We ran HSE06 on calcium tetraborate (space group P41212) and found that its ΔE_f is -2.69 eV per atom. In the lab, CaB4O7 (P21/c) shows a formation enthalpy of -3340.9 kJ/mol (298 K). When La2Pd17 intermetallic (space group R-3m) is calculated with r²SCAN, the ΔE_f is -0.36 eV per atom. We ran r²SCAN on HfMoCo4Al2 intermetallic (space group P4/mmm) and found that its ΔE_f is -0.41 eV per atom. When calcium ruthenium oxide (Ca2RuO5) (space group P-1) is calculated with r²SCAN, the ΔE_f is -2.11 eV per atom. When Sc3MgGeN5 (space group Pm) is calculated with r²SCAN, the ΔE_f is -1.54 eV per atom. When ordered ZnSe0.5S0.5 (space group I-42d) is calculated with r2SCAN+rVV10, the ΔE_f is -0.90 eV per atom. We ran r²SCAN on GaTi3N4 (space group P-6m2) and found that its ΔE_f is -1.54 eV per atom. When zinc beryllium molybdenum nitride (ZnBe3Mo4N8) (space group R3m) is calculated with r²SCAN, the ΔE_f is -0.75 eV per atom. We ran r2SCAN+U on bismuth vanadium oxide (BiVO3) (space group Cc) and found that its ΔE_f is -1.93 eV per atom. When aluminum tungsten oxide (AlWO5) (space group P-421m) is calculated with r2SCAN+rVV10, the ΔE_f is -2.43 eV per atom. When lithium vanadium oxide (Li2V3O5) (space group P41) is calculated with r2SCAN+U, the ΔE_f is -2.42 eV per atom. When B2 RhMn is calculated with r2SCAN+rVV10, the ΔE_f is -0.42 eV per atom. We ran r2SCAN+rVV10 on Hf2TeO6 (space group P21/c) and found that its ΔE_f is -2.90 eV per atom. We ran r2SCAN+rVV10 on IrHfSiTe6 (space group Pmn21) and found that its ΔE_f is -0.32 eV per atom. We ran r2SCAN+rVV10 on copper beryllium telluride (Cu3BeTe4) (space group I-42m) and found that its ΔE_f is -0.12 eV per atom. When vanadium molybdenum silicide (VMo2Si2) (space group P4/mbm) is calculated with r²SCAN, the ΔE_f is -0.36 eV per atom. We ran r²SCAN on In2CuGe2N5 (space group Cmc21) and found that its ΔE_f is -0.06 eV per atom. We ran r²SCAN on AuSbO4 (space group P21/m) and found that its ΔE_f is -0.87 eV per atom. We ran r²SCAN on calcium scandium silicide (CaSc2Si2) (space group Cmce) and found that its ΔE_f is -0.71 eV per atom. When Be2LiBO4 (space group Pmn21) is calculated with r²SCAN, the ΔE_f is -2.76 eV per atom. When sodium cadmium bismuth arsenide (NaCd4BiAs4) (space group P2/m) is calculated with r2SCAN+rVV10, the ΔE_f is -0.22 eV per atom. When Tl6Ba6Hf4IrTa7O36 (space group R-3m) is calculated with r²SCAN, the ΔE_f is -2.87 eV per atom. When YPtIn (space group Pnma) is calculated with r²SCAN, the ΔE_f is -1.10 eV per atom. When magnesium tungsten oxide (MgW2O6) (space group C2/m) is calculated with r2SCAN+U, the ΔE_f is -2.24 eV per atom.